{"formula": "Fe5Si", "sg": "P-3m1", "xc": "DFT (r2SCAN)", "magnetization M [μ_B/atom]": 1.93}
{"formula": "Co₅Ga", "sg": "C2/m", "xc": "DFT-PBEsol", "magnetization M [μ_B/atom]": 1.15}